Simulation summary

With LAK with a full core hole on r2SCAN geometries, we obtain for an O atom (neighbours Ga at 1.89 Å (which has 4 O), In at 2.03 Å (4 O), Zn at 2.09 Å (4 O); 2.01 Å from the defect) at an O vacancy (charge 0; the missing O was bonded to 1 In, 2 Ga and 1 Zn; nearest metals Zn at 1.7 Å, Ga at 1.8 Å, Ga at 1.9 Å, In at 2.5 Å and Zn at 3.7 Å) in low-density amorphous InGaZnO4 (5.24 g/cm³) (remark: such values missed their lab check; a learned potential made the glass) an O K-edge absorption onset shift relative to the same atom without the defect of 0.15 eV and a change in oxygen K-edge X-ray absorption centroid energy from that of the same atom without the defect of -0.18 eV.